DFT results

r2SCAN meta-GGA gives La$_2$SiO$_4$Te [No. 57] an E$_{form}$ of -3.2 eV atom⁻¹.